Calculated properties

| Compound | Symmetry | System | Theory | Calculated bandgap energy [eV] |
|---|---|---|---|---|
| trigonal Mn$_2$Rh$_3$Sb | P$\bar{3}$m1, #164 | - | HSE | 0.00 |
| Y2NBi | P4/nmm | +6.75% shear strain between [100] and [001] | GGA-PBEsol | 0.00 |
| MgAg2SiTe4 | I-42m | -0.5% uniaxial strain along [110] | N12 | 0.68 |
| TaS2 | R-3m | at 4 GPa | rev-vdW-DF2 | 0.00 |
| trigonal Ga$_7$AlTe$_2$Se$_6$ | P3m1, #156 | -2% uniaxial deformation along [1$\bar{1}$00] | HSE06+D3(BJ) | 1.36 |
| trigonal BaMgAg$_2$P$_2$O$_8$ | P$\bar{3}$, #147 | - | HSE | 4.30 |
| MgAgAs-type ErPtSb | - | - | r2SCAN+SOC | 0.00 |
| rhombohedral K$_2$ScTlF$_6$ | R3, #146 | - | HSE | 5.81 |